{"formula": "diamond-cubic Ge", "sg": "Fd-3m", "xc": "PBEsol", "remark": "doubtful: it includes the strain energy of another functional's geometry", "energy relative to the lonsdaleite structure [meV/atom]": -17.01}